Simulation summary

Crystal & Space group & System & Functional & Remark & in-plane (basal) diffusion activation energy Q of Mo at 300 °C (net atomic transport, not tracer) [eV] & log10 of the mass-transport (not tracer) diffusion coefficient of Mo in cm²/s at 100 °C in the basal plane & log10 of the mass-transport (not tracer) diffusion coefficient of Mo in cm²/s at 300 °C in the basal plane & log10 of the mass-transport (not tracer) diffusion coefficient of Mo in cm²/s at 400 °C in the basal plane & pre-exponential factor of the net-transport (non-tracer) diffusion coefficient of Mo in the basal plane [cm²/s] & Activation volume for net-transport (non-tracer) diffusion of Mo in the basal plane [atomic volumes] \\
\hline
MoSi$_{2}$ (moly disilicide) & I4/mmm, tetragonal & at stoichiometry & r2SCAN + transition-state theory with r2SCAN vibrations & this method missed its lab check on diffusion in compounds; uses lower magnetic states in which it wasn't relaxed; may not be converged with the cell's size; a lower path may exist & 6.97 & -93.0 & -60.2 & -51.1 & 10 & 1.25 \\